DFT results

| Crystal | Space group | System | Theory | Remark | Result | experiment |
|---|---|---|---|---|---|---|
| Cd3ZnS4 | P-43m | at 1.5 GPa | DFT (LDA) | - | lowest optical phonon at the zone centre (negative if imaginary) 52.51 cm⁻¹ | - |
| A7 Sb | - | uniaxially strained by -1% along [11-20] | DFT-PBEsol | - | lowest optical phonon at the zone centre (negative if imaginary) 86.55 cm⁻¹ | - |
| gallium telluride GaTe | - | 2D form | PBE+D3 | - | lowest optical phonon at the zone centre (negative if imaginary) 43.30 cm⁻¹ | - |
| CsCl-type InPd | - | under biaxial strain of +2% in the (001) plane | PET-MAD-S 1.6 (machine-learned potential) | - | lowest optical phonon at the zone centre (negative if imaginary) 125.0 cm⁻¹ | - |
| zirconium sulfide ZrS2 | - | 2D form, uniaxial strain εxx = +1.5%, x ∥ shortest lattice vector | DFT-PBE | - | lowest optical phonon at the zone centre (negative if imaginary) 140.0 cm⁻¹ | - |
| KMgScN2 | P-4m2 | +2.4% uniaxial strain along [001], other dimensions held | PET-OMAD-S+D3(BJ) (machine-learned potential) | - | lowest optical phonon at the zone centre (negative if imaginary) 46.90 cm⁻¹ | - |
| SnGeSiTe6 | Cc | - | SevenNet-0 (machine-learned potential) | doubtful: it relaxed to a cell whose proportions differ from the given one's by over 8% | lowest optical phonon at the zone centre (negative if imaginary) 14.46 cm⁻¹ | - |
| In4NP2Sb | No. 115 | - | DFT-PBE | - | lowest optical phonon at the zone centre (negative if imaginary) 37.20 cm⁻¹ | - |
| ThSe2 | Pnma | - | DFT (r2SCAN) | - | lowest optical phonon at the zone centre (negative if imaginary) 37.77 cm⁻¹ | - |
| Cs2RbYF6 | Fm-3m | - | DFT (r2SCAN) | - | lowest optical phonon at the zone centre (negative if imaginary) -72.00 cm⁻¹ | - |
| yttrium magnesium silicide YMg3Si2 | No. 191 | - | PET-OMat-S (machine-learned potential) | - | lowest optical phonon at the zone centre (negative if imaginary) 57.09 cm⁻¹ | - |
| Ti3Al | P63/mmc | -1.5% biaxial strain in the (0001) plane | MACE-MPA-0 (machine-learned potential) | - | lowest optical phonon at the zone centre (negative if imaginary) 126.8 cm⁻¹ | - |
| ScNbH2 | Pmmm | +2.4% uniaxial strain along [100] | MACE-MPA-0 (machine-learned potential) | - | lowest optical phonon at the zone centre (negative if imaginary) 114.3 cm⁻¹ | - |
| Ga2NP | No. 156 | uniaxially strained by +2.4% along [0001] | DFT-PBEsol | - | lowest optical phonon at the zone centre (negative if imaginary) 93.42 cm⁻¹ | - |
| ordered Hg0.5Zn0.5S0.5Te0.5 | No. 156 | - | DFT-PBEsol | - | lowest optical phonon at the zone centre (negative if imaginary) 15.94 cm⁻¹ | - |
| PbMgBr2I2 | Pmm2 | - | MACE-MPA-0+D3(BJ) (machine-learned potential) | doubtful: it relaxed to a cell whose proportions differ from the given one's by over 8% | lowest optical phonon at the zone centre (negative if imaginary) -30.62 cm⁻¹ | - |
| hafnium tantalum molybdenum carbide HfTa2MoC4 | No. 160 | - | MACE-MPA-0 (machine-learned potential) | - | lowest optical phonon at the zone centre (negative if imaginary) 70.12 cm⁻¹ | - |
| tantalum niobium carbide TaNbC | No. 164 | under biaxial strain of -0.75% in the (11-20) plane | PET-OMat-S (machine-learned potential) | - | lowest optical phonon at the zone centre (negative if imaginary) 57.47 cm⁻¹ | - |
| SiTeO4 | No. 65 | - | DFT-PBE | - | lowest optical phonon at the zone centre (negative if imaginary) 44.47 cm⁻¹ | - |
| cubic perovskite ZrBaO3 | - | uniaxially strained by -0.8% along [111] | DFT (LDA) | - | lowest optical phonon at the zone centre (negative if imaginary) 103.7 cm⁻¹; mean electronic relative permittivity 4.931 | unstrained ZrBaO3 (Pm-3m): electronic permittivity 4 |
| tantalum tungsten silicide TaWSi2 | No. 123 | - | MACE-MPA-0 (machine-learned potential) | - | lowest optical phonon at the zone centre (negative if imaginary) -157.1 cm⁻¹ | - |
| zinc chloride ZnCl2 | - | 2D form, in-plane strain: +2%, biaxial | revPBE+D3(BJ) | - | lowest optical phonon at the zone centre (negative if imaginary) 116.6 cm⁻¹ | - |
| Sn2GeSiO8 | Cmm2 | - | rigid-ion Morse (force field) | - | lowest optical phonon at the zone centre (negative if imaginary) 181.1 cm⁻¹ | - |
| indium gallium zinc oxide InGaZnO4 | No. 160 | under biaxial strain of +1.2% in the (0001) plane | SevenNet-l3i5 (machine-learned potential) | - | lowest optical phonon at the zone centre (negative if imaginary) 85.99 cm⁻¹ | - |
| intermetallic Mo2Co | No. 140 | - | EAM (force field) | - | lowest optical phonon at the zone centre (negative if imaginary) 148.5 cm⁻¹ | - |
| ordered Mg0.5Zn0.5O | No. 156 | uniaxially strained by -1% along [0001] | DFT-PBEsol | - | lowest optical phonon at the zone centre (negative if imaginary) 132.3 cm⁻¹ | - |
| hcp Ag | P63/mmc | - | DFT-PBE | - | lowest optical phonon at the zone centre (negative if imaginary) 63.43 cm⁻¹ | - |
| TiO2-II | Pbcn | +1.6% uniaxial strain along [001], other dimensions held | Buckingham (force field) | - | lowest optical phonon at the zone centre (negative if imaginary) 223.8 cm⁻¹ | - |
| intermetallic AuAgSn3 | No. 5 | - | WC | - | lowest optical phonon at the zone centre (negative if imaginary) 10.39 cm⁻¹ | - |
| calcium magnesium antimonide CaMg2Sb2 | No. 164 | - | RPBE | - | lowest optical phonon at the zone centre (negative if imaginary) 77.09 cm⁻¹ | - |
| WMoS2Se2 | P-6m2 | - | r2SCAN+D3(BJ)-ATM | - | lowest optical phonon at the zone centre (negative if imaginary) 23.46 cm⁻¹ | - |
| AlGa4BN6 | No. 156 | - | PET-OMat-S (machine-learned potential) | - | lowest optical phonon at the zone centre (negative if imaginary) 76.04 cm⁻¹ | - |